Calculated properties

| compound | space group | case | theory | remark | result |
|---|---|---|---|---|---|
| beta-silicon nitride | - | substitutional O impurity at the N site complexed with a N monovacancy (O_N–V_N), on N bonded to 3 Si at 1.73 Å on average and N bonded to 3 Si at 1.74 Å on average, magnetization 1 μB per cell at charge +1 and 0 μB per cell at charge 0 | HISS | one charge is never the lowest (negative U); this method missed its lab check | (+/0) thermodynamic transition level above the valence band edge 2.18 eV; (+/0) thermodynamic transition level below the conduction band edge 4.45 eV |
| Mn-substituted wurtzite ZnO (33.3% cation-site substitution) | - | stress-free, Zn32Mn16O48 SQS supercell, one configuration | r2SCAN+rVV10 | an electronic state is unsure | effective coordination number around Zn 4.0; mean bond length at Zn sites 1.972 Å; effective coordination number around Mn 4.0; mean bond length at Mn sites 2.038 Å; effective coordination number around O 4.0; mean bond length at O sites 1.992 Å |
| GaN (gallium nitride) | - | substitutional Ca impurity at the Ga site complexed with a substitutional Mn impurity at the Ga site (Ca_Ga–Mn_Ga), most stable configuration of each charge state | HSE06 | not checked against measurements | ΔE^f (q = 0, hydrostatic, ΔV/V0 = -1.5%) 184 meV; ΔE^f (q = 0, hydrostatic, ΔV/V0 = +1.5%) -182 meV; change in defect formation energy at -2% biaxial strain in the (001) plane for charge state 0 488 meV; change in defect formation energy at +2% biaxial strain in the (001) plane for charge state 0 -540 meV; strain-induced shift in formation energy for the lowest-energy defect orientation, uniaxial stress along [100], -1% strain, q = 0 62 meV; strain-induced shift in formation energy for the lowest-energy defect orientation, uniaxial stress along [100], +1% strain, q = 0 -121 meV |
| [WOF3(H2O)2]/[WF3(OH)2(H2O)]⁻ half-cell couple (aq) | - | - | r2SCAN-D4/SMD//B3LYP-D4 with 12 explicit outer waters | the method's mean absolute error on like measurements is 0.30 V; a species may have a lower form | standard reduction potential E° versus the standard hydrogen electrode -1.05 V |
| free-standing TiO2(110) thin film (rutile, P42/mnm, 6 cation layers) | - | p(2×1), clean surfaces, 1 substitutional La at Ti sites with 1 F at O sites per 38 Å² cell, dopants in the middle of the film | LDA on r2SCAN+rVV10 geometries | not checked against measurements | solution energy (taking up hexagonal La2O3 and HF and giving off rutile TiO2 and H2O) 1.156 eV per La; absolute difference in vacuum-level step between the doped and undoped films 1.50 eV |
| AlAs (aluminum arsenide) | - | substitutional Cr impurity at the Al site (Cr_Al), most stable configuration of each charge state | DD-r2SCAN | not checked against measurements | one third of the trace of the isotropic elastic dipole tensor, Tr(P)/3, in the +1 charge state with the Fermi energy at the valence-band edge (positive if the defect expands the lattice) 0.1 eV |
| reaction Ni(tmeda)Cl2* → Ni(tmeda)Cl* + Cl* on Ni/Si-terminated NiSi(111) precovered with 3.9 I per nm² | - | 1.54 nm² cell, tmeda: tetramethylethylenediamine | harmonic transition-state theory on r2SCAN+rVV10//rev-vdW-DF2 | the same calculation in rev-vdW-DF2 missed its lab check on clean surfaces' barriers; any barrier to entering the layer is left out; may be too fast, as any rise to the separated fragments isn't counted; may be bound too weakly, as this method favours another spin | log10 of the reactive sticking probability at 300 °C, assuming no blocking by the layer 0.0 |
| monoclinic ZrO2 | P21/c | Mn on Zr's site, net spin 1 μB at charge +2 and 2 μB at charge +1 | DD-r2SCAN | the spin is unsure; may be a broken-symmetry spin state; the host itself traps this carrier about as well | (2+/+) thermodynamic transition level above the valence band edge 0.90 eV; (2+/+) thermodynamic transition level below the conduction band edge 5.11 eV |